DFT results

HSE06 on r²SCAN geometries gives a Ga atom (bonded to 4 O; 3.84 Å from the defect) at interstitial H (charge -1; as a hydroxyl; nearest metals Ga at 2.4 Å, Ga at 2.6 Å, Ga at 2.9 Å, Zn at 3.0 Å and Ga at 3.1 Å) in amorphous Ga-Zn-O with Ga:Zn = 2:1 (remark: such values missed their lab check; a learned potential made the glass; metals trap two of the electrons) a ⁷¹Ga quadrupole coupling C_Q (eQV_zz/h) of 25.6 MHz. HSE06 on r²SCAN geometries gives a Ga atom (bonded to 4 O at 1.80 to 1.90 Å) in amorphous Ga-Zn-O with Ga:Zn = 5:1 (quenched sample no. 4, free of defects) (remark: such values missed their lab check; a learned potential made the glass) a ⁷¹Ga quadrupole coupling C_Q (eQV_zz/h) of -31.8 MHz. HSE06 on r²SCAN geometries predicts that a Ga atom (bonded to 4 O; to 5 O without the defect; 2.58 Å from the defect) at an O vacancy (charge 0; the missing O was bonded to 1 In and 2 Ga; nearest metals Ga at 1.2 Å, In at 2.2 Å, Ga at 2.6 Å, Ga at 2.8 Å and Ga at 3.5 Å) in amorphous In-Ga-O with In:Ga = 1:2 (remark: such values missed their lab check; a learned potential made the glass) has a ⁷¹Ga quadrupole coupling C_Q (eQV_zz/h) of 29.7 MHz. HSE06 on r²SCAN geometries gives a Ga atom (bonded to 4 O at 1.81 to 1.99 Å) in amorphous indium gallium zinc oxide with an atomic ratio of In:Ga:Zn = 3:2:1 (quenched sample no. 3, free of defects) (remark: such values missed their lab check; a learned potential made the glass) a ⁷¹Ga quadrupole coupling C_Q (eQV_zz/h) of -30.1 MHz. LAK on r²SCAN geometries gives a Ga atom (with a share of the trapped electrons; neighbours O at 1.88, 1.92 and 2.06 Å; nearest metal Ga at 2.54 Å; 1.38 Å from the defect) at an O vacancy holding one H (charge -1; as H on metal; the missing O was bonded to 3 Ga; nearest metals Ga at 1.4 Å, Ga at 1.5 Å, Ga at 2.6 Å, Ga at 2.8 Å and Ga at 3.4 Å) in amorphous Ga2O3 (remark: such values missed their lab check; a learned potential made the glass; the structure isn't a minimum in HSE06; metals trap two of the electrons) a ⁷¹Ga quadrupole coupling C_Q (eQV_zz/h) of 28.9 MHz and an asymmetry parameter of the nuclear quadrupole interaction of 0.47. HSE06 on r²SCAN geometries predicts that a Ga atom (bonded to 4 O; 3.00 Å from the defect) at an O vacancy (charge 0; the missing O was bonded to 3 Ga; nearest metals Ga at 1.2 Å, Ga at 1.7 Å, Ga at 3.0 Å, Zn at 3.1 Å and Ga at 3.5 Å) in amorphous indium gallium zinc oxide with an atomic ratio of In:Ga:Zn = 1:4:1 (remark: such values missed their lab check; a learned potential made the glass) has a ⁷¹Ga quadrupole coupling C_Q (eQV_zz/h) of -20.0 MHz. DFT (r2SCAN) predicts that a Ga atom (neighbours O at 1.90, 1.91, 1.93 and 1.94 Å; H at 1.71 Å; nearest metal Ga at 2.84 Å; 1.71 Å from the defect) at an O vacancy with one H 2.9 Å away (charge -1; as H on metal; the missing O was bonded to 4 Ga; the metals nearest to the vacant site are Ga at 1.4 Å, Ga at 1.5 Å, Ga at 2.4 Å, Ga at 3.5 Å and Ga at 3.8 Å) in amorphous In-Ga-O with In:Ga = 1:5 (remark: such values missed their lab check; a learned potential made the glass; metals trap two of the electrons, and in HSE06 such forms are almost never as stable as charge +1; the sign means little, as η is near 1) has a ⁷¹Ga quadrupole coupling C_Q (eQV_zz/h) of -16.9 MHz and an asymmetry parameter of the nuclear quadrupole interaction of 0.90. DFT (r2SCAN) gives a Ga atom (bonded to 4 O at 1.80 to 1.89 Å) in amorphous Ga-Zn-O with Ga:Zn = 1:1 (quenched sample no. 8, free of defects) (remark: such values missed their lab check; a learned potential made the glass) a ⁷¹Ga quadrupole coupling C_Q (eQV_zz/h) of -16.9 MHz and an asymmetry parameter of the nuclear quadrupole interaction of 0.62.